Q: What does PET-OMat-S (machine-learned potential) give for Ca2LaFeO6 (R-3) (-1.2% biaxial strain in the (0001) plane)?
A: The cell volume per atom is 13.4 Å³ per atom.

Task: estimate the PET-OMAD-S+D3(BJ) (machine-learned potential) result for ordered Cd$_{0.75}$Zn$_{0.25}$Se (Pc).
Answer: ΔE$_f$ -0.50 eV/atom

Task: estimate the PBE result for Au$_2$Cu$_2$InAl (P$\bar{6}$m2).
Answer: ΔE$_f$ -0.08 eV/atom

Q: What does PBEsol give for rutile-type tungsten(IV) oxide (remark: doubtful: it includes the strain energy of another functional's geometry)?
A: The ΔE$_f$ is -1.96 eV/atom.
Experimentally, WO2 (P21/c) has a formation enthalpy of -570 kJ/mol (298 K).

Q: What does PBEsol give for Sc$_2$InN$_3$ (I4/mmm) (ε_[110] = -0.75%, uniaxial)?
A: The cell volume per atom is 11.6 Å³ per atom.

Q: What does AM05 give for PdPtGeSi (Pm) (remark: doubtful: it includes the strain energy of another functional's geometry)?
A: The ΔE$_f$ is -0.58 eV/atom.

Q: What does HSE06@PBE give for Pb$_3$HfZr$_2$O$_9$ (P3m1)?
A: The calculated min. direct gap is 4.111 eV.

Q: What does PBEsol give for CoFe (Cmm2)?
A: The maximum first-shell bond length around cobalt is 2.420 Å.